Simulation summary

1. In₃AlP₃As (R3m), germanium atom occupying an arsenic lattice site (GeAs) (next to 4 In), substitution level 1/6: GGA-PBEsol substitution energy 1.1 eV
2. La2YPt4Ga3 (C222), Ge substituting for Ga (8-fold site), 1 in 9: MACE-MPA-0 (machine-learned potential) (remark: doubtful) substitution energy -0.1 eV